Task: estimate the r²SCANh result for monoclinic CsHf6(CN2)2F21 (C2/m).
Answer: formation energy from the elements -3.34 eV atom⁻¹

Q: What does r²SCAN+rVV10 give for rhombohedral W2B3 (R-3m)?
A: The formation energy from the elements is -0.29 eV atom⁻¹.

Task: estimate the r²SCANh result for La2GaN3 (C2/c).
Answer: formation energy from the elements -1.28 eV atom⁻¹

Task: estimate the r²SCAN result for trigonal Dy2PCl2 (P-3m1).
Answer: formation energy from the elements -2.27 eV atom⁻¹

Q: What does r²SCAN give for monoclinic PbNb2O6 (C2/c)?
A: The formation energy from the elements is -2.62 eV atom⁻¹.

Task: estimate the GGA-PBEsol result for MgSi11C11 (P3m1).
Answer: formation energy from the elements -0.23 eV atom⁻¹

Task: estimate the r²SCAN result for WPt2 (Immm).
Answer: formation energy from the elements -0.35 eV atom⁻¹

Task: estimate the r²SCAN+rVV10 result for AlSi8As (Pmn21).
Answer: formation energy from the elements -0.08 eV atom⁻¹

Task: estimate the r²SCAN+rVV10 result for monoclinic Li3CuO2F2 (C2/m).
Answer: formation energy from the elements -2.23 eV atom⁻¹

Q: What does r²SCAN give for orthorhombic ScSe2 (Pnnm)?
A: The formation energy from the elements is -1.58 eV atom⁻¹.

Task: estimate the r²SCAN+rVV10 result for orthorhombic CsYFeS3 (Cmcm).
Answer: formation energy from the elements -1.64 eV atom⁻¹

Q: What does r²SCAN give for monoclinic BeB2O4 (P21/m)?
A: The formation energy from the elements is -2.67 eV atom⁻¹.

Q: What does HSE give for rhombohedral MoTeO6 (R-3)?
A: The formation energy from the elements is -1.25 eV atom⁻¹.

Q: What does r²SCAN give for cubic SnSe2 (Fd-3m)?
A: The formation energy from the elements is -0.42 eV atom⁻¹.
In the lab, SnSe2 (P-3m1) shows a formation enthalpy of -124.7 kJ/mol (298 K).

Task: estimate the r²SCAN result for tetragonal Ca5Sn2Ge2Te3 (P4/mmm).
Answer: formation energy from the elements -1.10 eV atom⁻¹

Task: estimate the r²SCAN+U result for Mn6Ti5Ge7O30 (P-1).
Answer: formation energy from the elements -2.38 eV atom⁻¹